Compound, System, Method, Remark, Quadrupole coupling C_Q of ¹⁷O [MHz]
"InGaZnO4 (amorphous, low density, 5.24 g/cm³)", "O atom (bonded to 1 In, 1 Ga and 1 Zn; 3.01 Å from the defect) at an O vacancy holding two H (charge 0; as two H on metals; the missing O was bonded to 2 In and 1 Ga; nearest metals Ga at 1.8 Å, In at 2.3 Å, In at 2.4 Å, Ga at 3.2 Å and Ga at 3.4 Å)", LAK on r²SCAN geometries, such values missed their lab check; a learned potential made the glass, 5.15